First-principles data

## Cd<sub>2</sub>MnSe<sub>3</sub> (space group P6<sub>3</sub>mc), same cell size and shape as Cd<sub>2</sub>MnS<sub>3</sub>
DFT (LDA) results
total magnetic moment per atom: 0.8 μB per atom

## Fe<sub>4</sub>Al<sub>3</sub>GaGe<sub>4</sub> (space group I4mm)
PBEsol+DMFT results
largest lasting magnetic moment of any d shell in the paramagnetic regime: 0.260 Bohr magnetons
largest instantaneous d-shell magnetic moment: 1.669 Bohr magnetons
quasiparticle mass enhancement: 1.344